First-principles data

When AlGaIn2O6 [Cm] is calculated with PBE, the mean electron effective mass is 0.21 electron masses.
When Si2CO6 [C222] (at 7.5 gigapascals) is calculated with PBEsol, the mean electron effective mass is 0.55 electron masses.
When NbTaK2O6 [C2] is calculated with r2SCAN+rVV10 (remark: doubtful), the mean electron effective mass is 2.43 electron masses.
When AlGa2In2P5 [R3m] (at 1.5 gigapascals) is calculated with SCAN, the mean electron effective mass is 0.13 electron masses.